First-principles data

* bilayer of α-In₂Se₃-type In₂S₃ (fourfold side up) on α-In₂Se₃-type In₂S₃ (fourfold side down) sliding from AbBcA BaCcB to AbBcA CbAaC stacking, under -2% biaxial strain, stacking listed bottom to top, anions in uppercase: rev-vdW-DF2 (remark: not checked against measurements) single-layer 2D elastic constant C11 85.8 N/m, single-layer 2D elastic constant C12 36.1 N/m